DFT results

Compound	Symmetry	Theory	Result
copper aluminum oxide CuAl2O4	I4_1/amd	DFT (r2SCAN)	ΔE to next VB (same spin) 0.00 eV
Ca2Pd5Zn2Bi intermetallic	P4/mbm	DFT (r2SCAN)	enthalpy of formation -0.65 eV/atom
K3CrH7	Fmm2	DFT (r2SCAN)	enthalpy of formation -0.24 eV/atom
cesium silver yttrium chloride CsAg2YCl6	R3	r²SCAN+rVV10	average volume per atom 27.6 Å³ per atom